{"formula": "C-type yttrium oxide", "case": "Ni-for-Y substitution (NiY), yttrium site having 6 oxygen neighbours, mean distance 2.28 Å, excess of spin-up over spin-down worth 1 μB at charge 0 and 2 μB at charge -1", "xc": "r2SCAN meta-GGA", "remark": "such energies were too low in their lab check", "photon energy of vertical emission on electron capture at charge 0, if radiative [eV]": 2.23, "E_abs for electron photoemission to the conduction band from q = -1 (vertical) [eV]": 4.51}
{"formula": "rhombohedral lanthanum aluminate", "case": "Hf-for-Al substitution neighboring a Mg-for-Al substitution (HfAl–MgAl), charge 0, atom: O with 1 Mg at 1.95 Å, 1 Hf at 1.98 Å and 4 La at 2.40 to 3.11 Å, 1.9 Å from the defect", "xc": "PBEsol ΔSCF on r2SCAN geometries", "remark": "such values missed their lab check", "O 1s binding energy shift with respect to the pristine bulk [eV]": -0.11}
{"formula": "wurtzite aluminum nitride", "case": "S-for-N substitution neighboring a Zr-for-Al substitution (SN–ZrAl), energetically preferred configuration in each charge state", "xc": "DD-r2SCAN", "remark": "not checked against measurements", "defect relaxation volume in charge state -1 at EF = E_VBM [Å3]": 23.5, "ΔV_rel (q = -1, EF = EC) [Å3]": 16.5, "strain derivative of the defect formation energy, dE_f/dε, for biaxial tension in the (001) plane, q = -1, EF at the VBM [meV/%]": -570, "strain sensitivity of the defect formation energy under [100] uniaxial tensile stress, signed minimum over orientations (q = -1, Fermi level at VBM) [meV/%]": -216, "max. dE_f/dε over orientations (uniaxial stress ∥ [100], tensile ε > 0, q = -1, EF = E_VBM) [meV/%]": -196}
{"formula": "an extra Rh atom in amorphous Ga2O3", "case": "charge -1, Fermi level at mid-gap, mean over cells' lowest sites", "xc": "r2SCAN meta-GGA", "remark": "not checked against measurements; a learned potential made the glass; charge or spin leaves the guest in some cells", "E_sol (ref. bulk Rh) [eV]": 3.32, "solution energy relative to a free Rh atom [eV]": -2.09}
{"formula": "ordered Mg0.5Zn0.5Se", "sg": "P-4m2", "case": "P-for-Mg substitution (PMg), chemically ordered alloy, elemental reservoirs (Δμi = 0 for all species)", "xc": "HSE06 hybrid DFT", "remark": "not checked against measurements", "defect formation energy at mid-gap [eV]": 4.70, "lowest-formation-energy charge state at midgap [e]": 1, "E_f(q = +3, EF = E_VBM) [eV]": 1.90, "E_f(q = +2, EF = E_VBM) [eV]": 2.48, "E_f(q = +1, EF = E_VBM) [eV]": 3.23, "E_f(q = 0, EF = E_VBM) [eV]": 5.04}
{"formula": "reaction Ru(chd)(CO)3* → Ru(cyclo[CH2CHCHCHCHCH])(CO)3* + H* on Ru(10-15) precovered with 11.8 H per nm²", "case": "1.69 nm² cell, chd: 1,3-cyclohexadiene", "xc": "harmonic transition-state theory on RPBE//rev-vdW-DF2", "remark": "an adsorbed state may be short-lived; may be too fast, as any rise to the separated fragments isn't counted; the reactant is unbound in this method, so this means little", "log10 of the forward rate coefficient in s⁻¹ at 200 °C": 5.7, "log10 of the forward rate coefficient in s⁻¹ at 300 °C": 7.2, "log10 of the forward rate coefficient in s⁻¹ at 400 °C": 8.2}
{"formula": "molybdenite (molybdenum disulfide)", "sg": "P63/mmc", "case": "O-for-S substitution neighboring a Ti-for-Mo substitution (OS–TiMo), 2H polytype, at the measured lattice, charge -2, atom: Mo with 1 O at 2.06 Å and 5 S at 2.39 to 2.41 Å, 2.1 Å from the defect", "xc": "r2SCAN ΔSCF", "remark": "such values missed their lab check, which had only other elements", "Mo 3d binding energy shift with respect to the pristine bulk [eV]": -0.76, "initial-state term of ΔEB(Mo 3d) (defective minus perfect crystal) [eV]": -0.73, "final-state term of the Mo 3d CLS (referenced to the defect-free bulk) [eV]": -0.03}
{"formula": "4H-silicon carbide", "case": "Be-for-Si substitution neighboring a Be-for-Si substitution (BeSi–BeSi), 4H polytype, charge -1, spin 1/2, on the hexagonal site of Si and the hexagonal site of Si, about C1 symmetry, nucleus: Be with 3 C at 1.80 to 1.81 Å, part of the defect, 3.86 Å from the atom with the most spin", "xc": "HSE06 hybrid DFT", "isotropic ⁹Be HFCC a_iso [MHz]": 0.16, "⁹Be anisotropic hyperfine parameter b (A∥ = a + 2b) [MHz]": -0.18, "⁹Be quadrupole coupling constant [MHz]": 2.12, "η_EFG": 0.06, "integrated spin magnetization in the atom's Voronoi volume [electrons]": -0.002}
{"formula": "a single Fe adatom at a B step (with a triangular microfacet) of Ag(111)", "xc": "transition-state theory on RPBE with r2SCAN+rVV10's prefactor", "remark": "the same calculation in r2SCAN+rVV10 missed its lab check on barriers; only a scale, as the barrier is under 3 kT", "rate constant k(25 °C) per path for terrace hops [s⁻¹]": 2.1e+11, "rate constant k(100 °C) per path for terrace hops [s⁻¹]": 3.4e+11, "rate constant k(250 °C) per path for terrace hops [s⁻¹]": 5.7e+11, "rate constant k(400 °C) per path for terrace hops [s⁻¹]": 7.6e+11}
{"formula": "SiO2/Si0.75Ge0.25(001) strained to Si", "case": "Si dangling bond (backed by two Si and one Ge, a centre of the Pb family) near the interface, 0.9 Å into the Si0.75Ge0.25 from interface 1, total charge 0, reaction: Si• + H2S → Si-SH + H", "xc": "r2SCAN + harmonic transition-state theory", "remark": "one path at one site in one model; the released atom ends up bonded, not free; only H's modes are counted, with one too many at the saddle; no tunnelling; not checked against measurements", "forward H/D kinetic isotope effect at 125 °C": 2.2, "forward H/D kinetic isotope effect at 400 °C": 1.5, "kinetic isotope effect on the reverse rate constant, kH/kD, at 125 °C": 1.8, "kinetic isotope effect on the reverse rate constant, kH/kD, at 400 °C": 1.3}
{"formula": "Ni interstitial in a-Ta3N5", "case": "charge state +3, averaged over the lowest-energy site in each cell", "xc": "r2SCAN meta-GGA", "remark": "this method missed its lab check; a learned potential made the glass", "minimum interatomic distance to Ni [Å]": 1.83}
{"formula": "clean surface of Al2O3 in the amorphous phase", "case": "Si atom (bonded to 3 C and Cl) of intact adsorbed SiMe3Cl, adsorbate coverage of 0.90 per nm²", "xc": "HSE06 ΔSCF on r2SCAN+rVV10 geometries", "remark": "its lab check passed, but had no case like this; one small patch, and a learned potential made the glass; at best metastable, as a reacted form is lower", "binding energy Eb of the silicon 2p3/2 level with respect to the vacuum level of the surface without adsorbates (calibrated to one measured line) [eV]": 107.54}